DFT (r2SCAN) predicts that an O atom (bonded to 2 In, 1 Ga and 1 Zn; 3.47 Å from the defect) at interstitial H (charge +1; as a hydroxyl; nearest metals Zn at 2.2 Å, Ga at 2.3 Å, In at 2.4 Å, In at 2.6 Å and Zn at 2.7 Å) in amorphous InGaZnO4 (remark: not checked against measurements; a learned potential made the glass; without the cell's charged background, about 0.2 eV higher per unit of positive charge; with the core hole its sign may differ) has an initial-state O 1s core-level binding energy shift relative to the O average in the defect-free film of -0.03 eV and an O 1s binding energy shift in the initial-state approximation, relative to the same atom without the defect of 0.07 eV.